crystal & symmetry & case & method & remark & result \\
\hline
diamond cubic Si & Fd-3m & Ir on Si's site, net spin 1 μB at charge 0 and 0 μB at charge -1 & HSE06 + one-dimensional multiphonon theory & from an extrapolated curve; such values missed their lab check badly, and real capture can be far faster & direct nonradiative multiphonon electron capture cross section at room temperature, initial charge state 0 3.9e-15 cm²; direct nonradiative multiphonon electron capture cross section at T = 150 K, initial charge state 0 6.6e-15 cm²; direct nonradiative multiphonon electron capture cross section at T = 450 K, initial charge state 0 2.8e-15 cm²; electron capture coefficient C$_n$ at room temperature by direct multiphonon capture, initial charge state 0 8.1e-08 cm³/s; thermal activation energy of σ$_n$ near 300 K, electron capture at q = 0 -0.02 eV \\
wurtzite AlN & No. 186 & substitutional Pt on the Al site (Pt$_{Al}$), total spin moment of 2 μB in the +1 charge state and 3 μB in the 0 charge state & DD-r2SCAN + one-dimensional multiphonon theory with HSE06 coupling & from an extrapolated curve; depends on where the coupling is taken; such values missed their lab check badly, and real capture can be far faster & hole capture cross section by direct multiphonon emission at room temperature for the defect in charge state 0 1.1e-18 cm² \\
m-ZrO$_2$ & - & substitutional Pb on the Zr site (Pb$_{Zr}$), total spin moment of 1 μB in the +1 charge state and 0 μB in the 0 charge state & HISS + one-dimensional multiphonon theory with HSE06 coupling & the host also self-traps holes; from an extrapolated curve; near or past the s-wave limit, so it only shows fast capture; such values missed their lab check badly, and real capture can be far faster & hole capture cross section by direct multiphonon emission at room temperature for the defect in charge state 0 2.1e-14 cm² \\
wurtzite ZnO & No. 186 & substitutional As on the O site (As$_{O}$), total spin moment of 2 μB in the +1 charge state and 1 μB in the 0 charge state & r2SCAN + one-dimensional multiphonon theory with HSE06 coupling & from an extrapolated curve; depends on where the coupling is taken; such values missed their lab check badly, and real capture can be far faster & hole capture cross section by direct multiphonon emission at room temperature for the defect in charge state 0 7.2e-15 cm² \\
wurtzite GaN & - & Mg–vacancy complex (Mg$_{Ga}$–V$_{N}$), total spin moment of 1 μB in the +1 charge state and 0 μB in the 0 charge state & HISS + one-dimensional multiphonon theory with HSE06 coupling & one charge is never the lowest (negative U); from an extrapolated curve; such values missed their lab check badly, and real capture can be far faster & hole capture cross section by direct multiphonon emission at room temperature for the defect in charge state 0 2.7e-15 cm² \\
rutile TiO2 & P42/mnm & Mo on Ti's site, net spin 2 μB at charge 0 and 3 μB at charge -1, in a metastable form at charge 0 & HSE06 + one-dimensional multiphonon theory & the carrier changes its orbital on the way; depends on the cell's size; other routes probably dominate; such values missed their lab check badly, and real capture can be far faster & direct nonradiative multiphonon electron capture cross section at room temperature, initial charge state 0 2.3e-17 cm²; direct nonradiative multiphonon electron capture cross section at T = 150 K, initial charge state 0 3.6e-17 cm²; direct nonradiative multiphonon electron capture cross section at T = 450 K, initial charge state 0 1.7e-17 cm²; electron capture coefficient C$_n$ at room temperature by direct multiphonon capture, initial charge state 0 2.9e-10 cm³/s; thermal activation energy of σ$_n$ near 300 K, electron capture at q = 0 -0.02 eV \\
β-Si$_3$N$_4$ & No. 176 & B–C complex (B$_{Si}$–C$_{Si}$), total spin moment of 0 μB in the -1 charge state and 1 μB in the -2 charge state & r2SCAN + one-dimensional multiphonon theory with HSE06 coupling & the pair isn't bound at some charges; from an extrapolated curve; such values missed their lab check badly, and real capture can be far faster & direct nonradiative multiphonon electron capture cross section at room temperature, initial charge state -1 1e-19 cm² \\
α-Al2O3 & R-3c & C on O's site, net spin 1 μB at charge +1 and 2 μB at charge 0 & HSE06 + one-dimensional multiphonon theory & one charge is never the lowest (negative U); a lower electronic state was found; the carrier changes its orbital on the way; one vibration describes it poorly; from an extrapolated curve; such values missed their lab check badly, and real capture can be far faster & direct nonradiative multiphonon electron capture cross section at room temperature, initial charge state +1 3.2e-14 cm²; direct nonradiative multiphonon electron capture cross section at T = 150 K, initial charge state +1 6.7e-14 cm²; direct nonradiative multiphonon electron capture cross section at T = 450 K, initial charge state +1 2e-14 cm²; electron capture coefficient C$_n$ at room temperature by direct multiphonon capture, initial charge state +1 6.1e-07 cm³/s; thermal activation energy of σ$_n$ near 300 K, electron capture at q = +1 -0.03 eV \\